{"compound": "α-cristobalite SiO2(101) slab with 4.9 single Si–OH groups per square nanometer of surface", "system": "reaction O-Zr(NEtMe)3* + H2S → O-Zr(NEtMe)2(SH)* + HNEtMe (co-reactant's ligand exchange; following O-H* + Zr(NEtMe)4 → O-Zr(NEtMe)3* + HNEtMe; the grafted Zr is bonded to one O and one OH of the surface), 1.63 nm² cell", "method": "HSE06-D3(BJ)//r2SCAN+rVV10", "remark": "not checked against measurements", "adsorption energy prior to reaction (negative values indicate binding) [eV]": -0.51, "energy of reaction ΔE_r (reactants and products both separated) [eV]": -0.29, "ΔE_rxn (separated reactants → separated products, best site found) [eV]": -0.58, "reaction energy from isolated reactants to adsorbed products (before desorption) [eV]": -1.16, "desorption energy of the gas-phase product [eV]": 0.86}
{"compound": "chlorinated α-Al2O3(0001) with 5.1 terminal Cl and 5.1 bridging OH per nm²", "system": "reaction O-H* + HfCl4 → O-HfCl3* + HCl (first ligand exchange), 1.37 nm² cell", "method": "r2SCAN+rVV10", "remark": "not checked against measurements", "adsorption energy prior to reaction (negative values indicate binding) [eV]": -0.36, "energy of reaction ΔE_r (reactants and products both separated) [eV]": 1.34, "ΔE_rxn (separated reactants → separated products, best site found) [eV]": 0.92, "reaction energy from isolated reactants to adsorbed products (before desorption) [eV]": 1.56}
{"compound": "clean Ge(001)-(2×1) surface", "system": "reaction B2H6(g) → BH3* + BH3* (dissociative adsorption; the two halves go to neighbouring atoms of two dimers in one row) at whichever two nearby dimer atoms give the lowest path (bare Ge and bare Ge), 2.56 nm² cell", "method": "RPBE//r2SCAN+rVV10", "remark": "not checked against measurements", "adsorption energy prior to reaction, negative for binding [eV]": 0.15, "overall reaction energy, from the separated reactants to the product [eV]": 0.64, "reaction energy at the most stable site found, from separated reactants to product [eV]": 0.25}
{"compound": "diamond(001)-2×1 with H on all other surface sites", "system": "reaction B(CH3)3(g) → B(CH3)2* + CH3* (dissociative adsorption) at the two atoms of one dimer (bare C and bare C), 1.01 nm² cell", "method": "ωB97M-V//r2SCAN+rVV10 with a CCSD(T) cluster correction", "remark": "not checked against measurements", "adsorption energy prior to reaction, negative for binding [eV]": -0.46, "overall reaction energy, from the separated reactants to the product [eV]": -2.47}
{"compound": "amorphous Si3N4 surface terminated with 4.3 NH2 and 4.3 NH per nm²", "system": "etch step (*N)2(*NH)Si(NH2) + HF(g) → (*N)2(*NH)SiF + NH3(g) (HF replacing NH2, with a neighbouring group of the surface as the proton's relay), at the Si that starts bonded to N at 1.71, N at 1.71, N at 1.81 and N at 1.85 Å, whose 1.71 Å bond breaks, 1.16 nm² cell", "method": "HSE06-D3(BJ)//r2SCAN+rVV10", "remark": "not checked against measurements; a proton is already shared or passed in the adsorbed state; one patch of a glass that a learned potential made; one site of one small amorphous model; the surface is metastable, as it has a lower form", "pre-reaction adsorption energy (negative = favorable) [eV]": -0.86}
{"compound": "pristine rutile GeO2(110)", "system": "etch step CH2F2(g) → CH2F (on 1 O) + F (on 1 Ge) (CH2F2 breaking its C-F bond), 1.07 nm² cell", "method": "HSE06-D3(BJ)//r2SCAN+rVV10", "remark": "not checked against measurements; sensitive to the slab's thickness", "pre-reaction adsorption energy (negative = favorable) [eV]": -0.63, "energy of the product state with respect to the non-interacting reactants [eV]": -1.87}
{"compound": "clean (110) surface of GaSb", "system": "reaction Si2H6(g) → SiH3* + SiH3* (dissociative adsorption; SiH3 goes to the Sb atom and SiH3 to the Ga atom) at two bonded surface atoms (bare Ga and bare Sb), 1.58 nm² cell", "method": "rev-vdW-DF2//r2SCAN+rVV10", "remark": "not checked against measurements", "adsorption energy prior to reaction, negative for binding [eV]": -0.48, "overall reaction energy, from the separated reactants to the product [eV]": -0.71}
{"compound": "H/Si(100)-(2×1) with H-Si-Si-H dimers", "system": "etch step (*Si)2(*SiH)Si• + CH3F(g) → (*Si)2(*SiH)SiF + CH3(g) (the dangling bond taking F from CH3F), 1.18 nm² cell", "method": "r2SCAN+rVV10", "remark": "not checked against measurements", "pre-reaction adsorption energy (negative = favorable) [eV]": -0.24, "energy of reaction for infinitely separated reactants and products [eV]": -1.04, "reaction energy from separated reactants to adsorbed products [eV]": -1.16, "desorption energy of the gas-phase product [eV]": 0.12}
{"compound": "clean InP(110)", "system": "reaction AsH2C(CH3)3(g) → AsH2* + C(CH3)3* (dissociative adsorption; AsH2 goes to the In atom and C(CH3)3 to the P atom) at two bonded surface atoms (bare In and bare P), 1.47 nm² cell", "method": "rev-vdW-DF2//r2SCAN+rVV10", "remark": "not checked against measurements", "adsorption energy prior to reaction, negative for binding [eV]": -0.84, "overall reaction energy, from the separated reactants to the product [eV]": -1.18}
{"compound": "pristine AlN(10-10)", "system": "reaction B(C2H5)3(g) → B(C2H5)2* + C2H5* (dissociative adsorption; B(C2H5)2 goes to the N atom and C2H5 to the Al atom) at two top atoms that face each other across a trough (bare Al and bare N), 1.23 nm² cell", "method": "rev-vdW-DF2//r2SCAN+rVV10", "remark": "not checked against measurements", "adsorption energy prior to reaction (negative values indicate binding) [eV]": -1.80, "ΔE from reactants at infinite separation to product [eV]": -1.73}
{"compound": "OH-terminated β-Ga2O3(010) with 5.8 terminal OH/nm² plus 5.8 bridging OH/nm²", "system": "reaction O-Sn(iPr)(NMe2)2* + H2O → O-Sn(iPr)(NMe2)(OH)* + HNMe2 (co-reactant's ligand exchange; following O-H* + Sn(iPr)(NMe2)3 → O-Sn(iPr)(NMe2)2* + HNMe2; the grafted Sn is bonded to one O and two OH of the surface), 1.37 nm² cell", "method": "rev-vdW-DF2//r2SCAN+rVV10", "remark": "not checked against measurements; the reference surface relaxed to a lower form", "adsorption energy prior to reaction, negative for binding [eV]": -0.91, "reaction energy ΔE, separated reactants → separated products, at the most favorable site found [eV]": -1.11, "reaction energy from separated reactants to adsorbed products, before desorption [eV]": -0.59}
{"compound": "clean zb ZnS(110) slab", "system": "etch step SOCl2(g) → Cl (on 1 Zn) + SOCl (on 1 S) (SOCl2 breaking its S-Cl bond), 1.22 nm² cell", "method": "HSE06-D3(BJ)//r2SCAN+rVV10", "remark": "not checked against measurements", "pre-reaction adsorption energy, negative for a bound state [eV]": -0.78, "reaction energy ΔE_r from the isolated reactants to the product [eV]": -0.55}
{"compound": "clean (001) surface of anatase TiO2", "system": "etch step *TiCl + HCl(g) → *TiCl-Cl + H (on 1 O) (HCl splitting its H-Cl bond; once the site has reacted with 1 HCl), 1.28 nm² cell", "method": "rev-vdW-DF2//r2SCAN+rVV10", "remark": "not checked against measurements; the surface is metastable, as it has a lower form", "pre-reaction adsorption energy, negative for a bound state [eV]": -0.28}
{"compound": "bare GaP(110)", "system": "etch step SOCl2(g) → Cl (on 1 Ga) + SOCl (on 1 P) (SOCl2 breaking its S-Cl bond), 1.25 nm² cell", "method": "RPBE//r2SCAN+rVV10", "remark": "not checked against measurements", "pre-reaction adsorption energy, negative for a bound state [eV]": 0.19, "reaction energy ΔE_r from the isolated reactants to the product [eV]": -0.66}
{"compound": "hydroxylated monoclinic HfO2(-111), with 2.3 terminal OH and 2.3 bridging OH per nm²", "system": "reaction O-H* + W(NtBu)2(NMe2)2 → O-W(NtBu)2(NMe2)* + HNMe2 (first ligand exchange), 1.31 nm² cell", "method": "r2SCAN+rVV10", "remark": "not checked against measurements", "adsorption energy prior to reaction, negative for binding [eV]": -2.05, "E_rxn (separated products vs. separated reactants) [eV]": -0.87, "reaction energy ΔE, separated reactants → separated products, at the most favorable site found [eV]": -2.76, "reaction energy from separated reactants to adsorbed products, before desorption [eV]": -1.90, "desorption energy of the gaseous product [eV]": 1.03}
{"compound": "glassy HfF4", "system": "ligand transfer F* + Zn(CH3)2 → CH3* + ZnF(CH3), which hands CH3 to a top Hf atom (originally bonded to 6 F), 1.39 nm² cell", "method": "ωB97M-V//r2SCAN+rVV10", "remark": "not checked against measurements; one site of one small amorphous model", "pre-reaction adsorption energy, negative for a bound state [eV]": -0.62, "reaction energy at infinite separation of both reactants and products [eV]": 1.19, "reaction energy from the separated reactants to the adsorbed products, before desorption [eV]": -0.67, "product desorption energy [eV]": 1.87}
{"compound": "otherwise H-covered 4H-SiC(0001) with bilayer steps", "system": "reaction Al(CH3)3(g) → Al(CH3)2* + CH3* (dissociative adsorption; Al(CH3)2 goes to the C atom and CH3 to the Si atom) at an atom of a step's edge and a top atom bonded to it (bare C and bare Si), 2.62 nm² cell", "method": "r2SCAN+rVV10", "remark": "not checked against measurements", "adsorption energy prior to reaction, negative for binding [eV]": -0.45}
{"compound": "H-passivated InN(0001), except at the reaction site", "system": "reaction GeH4(g) + NH2* → NH(GeH3)* + H2(g) (exchange with a surface group; the two bonds swap partners) at a surface In atom, H on three top atoms in four, a neighbouring In bears H, 1.30 nm² cell", "method": "rev-vdW-DF2//r2SCAN+rVV10", "remark": "not checked against measurements; the surface rearranged as it relaxed", "adsorption energy prior to reaction, negative for binding [eV]": -0.44, "E_rxn (separated products vs. separated reactants) [eV]": 0.29, "reaction energy from separated reactants to adsorbed products, before desorption [eV]": 0.27, "desorption energy of the gaseous product [eV]": 0.01}
{"compound": "fluorinated m-ZrO2(-111) with 18.0 F/nm²", "system": "ligand transfer F* + Ga(CH3)3 → CH3* + GaF(CH3)2, which hands CH3 to a top Zr atom (originally bonded to 5 F and 3 O), 1.33 nm² cell", "method": "ωB97M-V//r2SCAN+rVV10", "remark": "not checked against measurements; the starting site has a lower form; the surface is metastable, as it has a lower form", "pre-reaction adsorption energy, negative for a bound state [eV]": -0.58, "reaction energy at infinite separation of both reactants and products [eV]": 0.96, "reaction energy from the separated reactants to the adsorbed products, before desorption [eV]": -0.47, "product desorption energy [eV]": 1.43}
{"compound": "clean (001)-oriented β-Mo2N slab", "system": "etch step HF(g) → F (on 1 Mo) + H (on 1 N) (HF splitting its H-F bond, starting over Mo and N), 1.44 nm² cell", "method": "r2SCAN+rVV10", "remark": "not checked against measurements; its electronic state is in doubt; r2SCAN+rVV10's magnetism here may be an artefact; the surface is metastable, as it has a lower form", "pre-reaction adsorption energy, negative for a bound state [eV]": -0.52, "reaction energy ΔE_r from the isolated reactants to the product [eV]": -1.29}
{"compound": "TiN(111) surface with every next-layer N site occupied by NH", "system": "reaction N-H* + ZnEt2 → N-ZnEt* + C2H6 (first ligand exchange), 0.93 nm² cell", "method": "rev-vdW-DF2//r2SCAN+rVV10", "remark": "not checked against measurements", "adsorption energy prior to reaction, negative for binding [eV]": -0.49, "E_rxn (separated products vs. separated reactants) [eV]": -1.26, "reaction energy from separated reactants to adsorbed products, before desorption [eV]": -1.51, "desorption energy of the gaseous product [eV]": 0.24}
{"compound": "GaAs(110), with one OH on each top Ga and one H on each top As", "system": "reaction O-H* + AlMe3 → O-AlMe2* + CH4 (first ligand exchange), 1.35 nm² cell", "method": "RPBE//r2SCAN+rVV10", "remark": "not checked against measurements", "adsorption energy prior to reaction, negative for binding [eV]": -0.46, "E_rxn (separated products vs. separated reactants) [eV]": -1.86, "reaction energy from separated reactants to adsorbed products, before desorption [eV]": -1.79, "desorption energy of the gaseous product [eV]": -0.07}
{"compound": "bare Si0.5Ge0.5(100), with buckled dimers (p(2×2))", "system": "etch step CH3Cl(g) → CH3 (on 1 Ge) + Cl (on 1 Si) (CH3Cl breaking its C-Cl bond), 1.22 nm² cell", "method": "RPBE//r2SCAN+rVV10", "remark": "not checked against measurements; one random arrangement of the alloy", "pre-reaction adsorption energy (negative = favorable) [eV]": 0.11, "energy of the product state with respect to the non-interacting reactants [eV]": -1.97}
{"compound": "bixbyite-structured In2O3 (111) surface without adsorbates", "system": "etch step CCl4(g) → CCl3 (near the surface, with no covalent bond to it) + Cl (on 2 In), where the CCl3 is held as a cation (CCl4 breaking its C-Cl bond), 1.78 nm² cell", "method": "rev-vdW-DF2//r2SCAN+rVV10", "remark": "not checked against measurements", "pre-reaction adsorption energy (negative = favorable) [eV]": -0.72, "energy of the product state with respect to the non-interacting reactants [eV]": -0.34}